Calculated properties

Within r2SCAN+rVV10, rhombohedral Zr2Zn3Al (No. 166) (remark: 60% if the elements aren't told apart) is found to have a dominant facet family's share of the equilibrium crystal shape (ECS) area of 33 %.